First-principles data

InGaAlP3 (P3m1, no. 156) by r2SCAN -> CBM effective mass 0.14 m_e
InBPAs (Pmm2, no. 25) by PET-MAD-S 1.6 (machine-learned potential) -> volume per atom 18.9 Å^3/atom
ordered CoNiAs1.5P0.5 (Pmm2, no. 25) by PBEsol -> near-Fermi-level density of states (DOS, window half-width ≈ 0.2 eV) 0.616 states/eV per atom
MoMnB2 (I4_1md, no. 109) by MACE-MPA-0 (machine-learned potential) -> bulk modulus B0 240 GPa
InTe (P63/mmc), -3.6% biaxial strain in the (0001) plane by PET-MAD-S 1.6+D3(BJ) (machine-learned potential) -> wavenumber of the lowest-lying optical phonon at the Brillouin zone centre (negative if imaginary) 16.20 cm-1
ScLuAl2O6 (P21/c), at 6 GPa by rev-vdW-DF2 -> theoretical VBM–CBM gap 3.18 eV
GeSc2Se2Te2 (I-4m2), +2.25% uniaxial strain along [100] by r2SCAN -> hole conductivity effective mass (directional harmonic mean) 0.436 m_e, ΔE vs. the undeformed cell 4.757 meV/atom, σ (uniaxial, tension positive) 2.514 GPa
ordered BaZr0.5Ti0.5O3 (Amm2, no. 38), uniaxially strained by +1% along [100], zero transverse strain by LDA (remark: doubtful) -> hole conductivity effective mass (directional harmonic mean) 1.385 m_e